DFT results

- MoTe2, nanosheet: DFT (PBE) calculated direct band gap 1.108 eV
- WSTe, nanosheet, two layers, turned 180°, S over a hollow: r2SCAN meta-GGA (remark: doubtful: the gap is so narrow that the bands may be crossed or inverted) calculated direct band gap 0.435 eV
- GaInS2, nanosheet, two layers, parallel, S over Ga: HSE06 hybrid DFT calculated direct band gap 2.426 eV
- SnS2, nanosheet, two layers, parallel, S over a deeper S: HSE06@PBE calculated direct band gap 2.530 eV
- GaSe, nanosheet, two layers, parallel, Se over Ga: PBE+D3(BJ) calculated direct band gap 1.544 eV
- CdCl2, sheet: HSE06 hybrid DFT calculated direct band gap 5.121 eV
- MoSe2, nanosheet: GLLB-SC calculated direct band gap 2.137 eV
- Bi2Se2Te, nanosheet: DFT (PBE) calculated direct band gap 1.264 eV
- PbBr2, sheet, two layers, parallel, Br over Br: HSE06@PBE calculated direct band gap 3.739 eV
- WSeTe, nanosheet, two layers, turned 180°, Te over a hollow: HSE06@PBE calculated direct band gap 1.557 eV
- WS2, nanosheet, two layers, parallel, S over S: LDA (VWN) calculated direct band gap 1.809 eV
- InS, sheet, two layers, parallel, S over S: revPBE+D3(BJ) calculated direct band gap 1.646 eV
- MgCl2, nanosheet: DFT-LDA calculated direct band gap 5.796 eV